Calculations on BaSrAg6In [P3m1] with HSE06 yield a calculated band gap of 0.00 eV.
With LDA, we obtain for the neutral In self-interstitial (In_i) in In4Al4As3Sb5 [Cm] (relative to the pure elements, supercell of 32 atoms) a defect formation energy of 2.52 eV.